4H-SiC, oxygen–silicon complex (O_{i}–Si_{C}), 4H polytype, charge +1, spin 1/2, on the quasi-cubic site of C, about C1 symmetry, nucleus: C with 4 Si at 1.89 to 1.91 Å, 2.88 Å from the atom with the most spin by r2SCAN on HSE06 geometries (remark: this charge is never the stable one; in a test radical the isotropic part was over 25% off the all-electron value) => isotropic ¹³C hyperfine coupling a 96.1 MHz, axial ¹³C hyperfine coupling b (A∥ = a + 2b) 14.4 MHz